| compound | space group | case | theory | remark | result |
|---|---|---|---|---|---|
| one As atom filling a single Co vacancy 0.9 Å beneath the Co/Si-terminated (100) facet of CoSi | - | As relaxes off the site | BEEF-vdW on rescaled rev-vdW-DF2 geometries | the same calculation in rev-vdW-DF2 missed its lab check on pure metals | impurity segregation energy, E(this site) − E(same site type 4.3 Å deep) -3.97 eV |
| Nb | Im-3m | Nb vacancy at the coherent twin boundary on (112), after sliding sideways from the ideal structure | PBEsol on r²SCAN geometries | not checked against measurements | ΔE$_{seg}$ (site adjacent to the fault plane, nearest position, negative = segregation favored) -0.144 eV; segregation energy at the lowest-energy site near the fault (negative = bound) -0.329 eV |
| Au | Fm$\bar{3}$m | V on Au's site at the top of the slip by 1/6[11-2] on (111) | PBEsol on r²SCAN geometries | not checked against measurements | ΔE$_{seg}$ (site adjacent to the fault plane, nearest position, negative = segregation favored) 0.124 eV; segregation energy at the lowest-energy site near the fault (negative = bound) 0.006 eV |
| W | Im$\bar{3}$m | Se on W's site at the top of the slip by 1/2[1-11] on (110) | RPBE on r²SCAN geometries | not checked against measurements | ΔE$_{seg}$ (site adjacent to the fault plane, nearest position, negative = segregation favored) -1.124 eV |
| Ru | P6$_3$/mmc | interstitial O at the I1 stacking fault on (0001) | PBEsol on r²SCAN geometries | not checked against measurements | segregation energy at the lowest-energy site in the fault (negative = bound) -0.792 eV |
| Rh | Fm$\bar{3}$m | Pd on Rh's site at the intrinsic stacking fault on (111) | r2SCAN | not checked against measurements | ΔE$_{seg}$ (site adjacent to the fault plane, nearest position, negative = segregation favored) -0.037 eV |
| Cu | Fm$\bar{3}$m | In on Cu's site at the coherent twin boundary on (111) | PBEsol on r²SCAN geometries | not checked against measurements | ΔE$_{seg}$ (site adjacent to the fault plane, nearest position, negative = segregation favored) -0.046 eV |
| NiAl | Pm-3m | Co on Al's site at the antiphase boundary on (110), with a shift of 1/2[1-11], after sliding sideways from the ideal structure | r2SCAN | not checked against measurements | ΔE$_{seg}$ (site adjacent to the fault plane, nearest position, negative = segregation favored) -0.156 eV |
| InAs | F$\bar{4}$3m | Sn on In's site at the antiphase boundary on (110), after sliding sideways from the ideal structure, charge +1 | PBEsol on r²SCAN geometries | not checked against measurements; the reference site may not be converged | ΔE$_{seg}$ (site adjacent to the fault plane, nearest position, negative = segregation favored) -0.237 eV |
| GaP | F$\bar{4}$3m | S on P's site at the coherent twin boundary on (111), a rotation twin, charge +1 | PBEsol on rescaled r²SCAN geometries (VASP) | not checked against measurements; uncertain by about 0.005 eV from the potential step across the fault | dopant segregation energy at the site closest to the fault plane, taken from the side of the polar fault with the lower dopant energy, negative values meaning segregation is favored -0.019 eV |
| GaN | P6$_3$mc | Si on Ga's site at the inversion domain boundary of the type IDB* on (10-10), charge +1 | HSE06 on r²SCAN geometries | not checked against measurements | ΔE$_{seg}$ (site adjacent to the fault plane, nearest position, negative = segregation favored) -0.026 eV; segregation energy at the lowest-energy site near the fault (negative = bound) -0.180 eV |
| Ge | Fd$\bar{3}$m | Al on Ge's site at the coherent twin boundary on (111), charge 0, with its carrier, as in a heavily doped crystal | HSE06 on r²SCAN geometries (VASP) | not checked against measurements; the cell has little or no gap | ΔE$_{seg}$ (site adjacent to the fault plane, nearest position, negative = segregation favored) -0.012 eV |